DFT results

Within Boltzmann equation in the hybrid HSE06, RbPrTe4 [P4/nbm] is found to have a share of the lattice thermal conductivity that is tunnelling between modes at 300 K by the Boltzmann equation in HSE06 of 9.11 %, a ratio of the best direction's lattice thermal conductivity to the worst's at 300 K by the Boltzmann equation in HSE06 of 3.09, a lattice thermal conductivity in its worst direction at 300 K by the Boltzmann equation in HSE06 of 0.41 W/(m K), a mean width of the phonons, as a share of their frequency, at 300 K by the Boltzmann equation in HSE06 of 2.89 % and a mean lattice thermal conductivity in HSE06 at 300 K of 0.988 W/(m K).

Sc₃MgC₄ (scandium magnesium carbide) [Immm, #71] was studied in r2SCAN with the coupling to phonons, where its Sommerfeld coefficient γ in r2SCAN, with any correction for spin-orbit coupling equals 5.86 mJ/(mol K²).

Within Boltzmann equation in PET-MAD, on a structure that the potential relaxed and DFT didn't, MgHg₂Se₃ (magnesium mercury selenide) [Imm2, #44] (temperature: 300) is found to have a mean width of the phonons, as a share of their frequency, at 300 K by the Boltzmann equation in a learned potential of 8.05 %.

La₃YO₆ (lanthanum yttrium oxide) [R3̄, #148] was studied in PBE0, where its magnetic moment equals 0.00 μB/atom.